Calculations on ordered Hg0.75Zn0.25Te (Pm) (-2.4% uniaxial strain along [100]) with HSE06 yield a computed band gap of 0.50 eV.

With PBEsol, we obtain for InY2O (R-3m) a bulk resistivity at room temperature of 24.2 μΩ·cm.

Calculations on Cu2BaP4 (Fddd) with PBEsol yield a formation energy per atom of -0.31 eV/atom.

Calculations on PbCdTeO6 (P312) with r2SCAN (remark: without LO-TO splitting) yield an ω_max(Γ) of 669 1/cm.